Calculated properties

According to DFT-LDA, NbGa (space group Cmcm, No. 63) (-1% equibiaxial strain in (010)) has a mean Fermi velocity ⟨v$_{F}$⟩ of 4.661 10⁵ m/s, an E$_{strained}$ − E$_{unstrained}$ of 3.929 meV/atom and a mean biaxial stress (tension positive) of -3.639 GPa. According to SCAN+rVV10, ScZrV2Bi2 (space group I4mm) has a volume of 20.2 Å³ per atom. According to r²SCAN, Al$_{3}$As$_{2}$Sb (space group P3m1, No. 156) has a second-order elastic constant C$_{13}$ of 34.33 GPa, a second-order elastic constant C$_{33}$ of 138.7 GPa, a second-order elastic constant C$_{44}$ of 34.91 GPa, a ν$_{VRH}$ of 0.256, an empirically estimated Vickers hardness of 6.005 GPa and a polycrystalline longitudinal sound velocity of 5.573 km/s. According to rVV10, fluorine (space group R-3m, No. 166) (pressurized to 4.5 GPa) has a calculated minimum vertical band gap of 1.349 eV. At the r²SCAN-L level, Sc$_{2}$MoAl$_{3}$ (space group R-3m, No. 166) shows a calculated band gap E$_{g}$ of 0.00 eV. According to r²SCAN, barium disulfide (space group I4/mcm, No. 140) (+1% equibiaxial strain in (001)) has a cell parameter a of 6.427 angstrom, a c-axis lattice parameter of 8.154 angstrom, a crystal density of 3.973 g/cm³, a mean distance to the closest neighbouring atom of 2.501 angstrom, a minimum first-shell coordination distance d$_{min}$ of S of 2.108 angstrom and a maximum first-shell S–neighbour separation r$_{max}$ of 2.108 angstrom. When unstrained BaS2 (YbS2 type, C2/c) is measured, the density is 3.84 g/cm³ (single crystal, X-ray density, X-ray diffraction). At the GGA-PBEsol level, CsRb$_{3}$TeSe (space group I2$_{1}$2$_{1}$2$_{1}$, No. 24) shows a volume of 47.4 Å³ per atom. According to HSE06+D3, B$_{2}$ClBr$_{5}$ (space group Pm, No. 6) (pressurized to 2 GPa) has a calculated band gap E$_{g}$ of 4.72 eV. According to MS1, Ti$_{7}$AlN$_{2}$ (space group Fm-3m, No. 225) has an average DOS within approximately ±0.2 eV of the Fermi level of 1.012 states/eV per atom. According to DFT-LDA, AlSCl (space group P2$_{1}$/m, No. 11) has a volume of 21.8 Å³ per atom. According to GW (G₀W₀@r²SCAN), AgCd2AlSe4 (space group I-4) (at 2 GPa) has a calculated minimum vertical band gap of 1.906 eV. According to HSE, Ga5AlN6 (space group Cmmm) has a calculated minimum vertical band gap of 2.775 eV. According to r²SCAN+SOC, SrZnSi (space group P6$_{3}$/mmc, No. 194) has a volume of 23.8 Å³ per atom. At the AM05 level, IrPtSi$_{2}$ (space group Pmc2$_{1}$, No. 26) shows a calculated band gap E$_{g}$ of 0.00 eV. At the vdW-DF2 level, RbCsNa$_{2}$SeS (space group Imm2, No. 44) shows a volume of 32.3 Å³ per atom. At the PET-OMAD-S (machine-learned potential) level, AlB2-type niobium diboride (space group P6/mmm, No. 191) shows a Hill shear modulus of 184.1 GPa, a polycrystalline Young's modulus (Hill) of 444.4 GPa, a second-order elastic constant C$_{11}$ of 523.2 GPa, a second-order elastic constant C$_{12}$ of 99.27 GPa, a second-order elastic constant C$_{13}$ of 175.3 GPa and a second-order elastic constant C$_{33}$ of 344.6 GPa. Experimentally, it has a Young's modulus of 630 GPa. At the HSE06+D3(BJ) level, Hf$_{2}$ZrS$_{2}$Se$_{4}$ (space group C2/m, No. 12) ((001) biaxial strain, ε$_{∥}$ = -3%, ε$_{⊥}$ = 0) shows a calculated band gap E$_{g}$ of 0.48 eV. According to HSEsol, PdAu$_{2}$Zn (space group I-4m2, No. 119) (fixed NiAu$_{2}$Zn cell) has an average DOS within approximately ±0.2 eV of the Fermi level of 0.192 states/eV per atom and a mean Fermi velocity ⟨v$_{F}$⟩ of 13.62 10⁵ m/s. According to GGA-PBEsol, lithium aluminum disulfide (space group P-3m1, No. 164) has a volume of 15.6 Å³ per atom. According to LAK, CaSn$_{4}$ (space group I4/mmm, No. 139) has an average DOS within approximately ±0.2 eV of the Fermi level of 0.519 states/eV per atom. According to WC, KMgSb (space group P6$_{3}$/mmc, No. 194) has a lowest q = 0 optical phonon frequency ν$_{opt}$ (minus sign if imaginary) of 47.30 cm^-1. At the GGA-PBEsol level, NiPtBr$_{6}$ (space group R-3, No. 148) (remark: not the ground state) shows a formation energy per atom of -0.39 eV/atom. At the HSE level, Pt$_{3}$Au (space group Cmmm, No. 65) shows a volume of 15.7 Å³ per atom. According to r²SCAN, zinc-blende ZnS has a lattice thermal conductivity at 300 K, averaged over x, y and z of 35.23 W m-1 K-1 and an average κ$_{L}$ at 300 K (isotopically pure) of 39.78 W m-1 K-1. Experimentally, it has a thermal conductivity of 26.6 W/(m K) (sphalerite).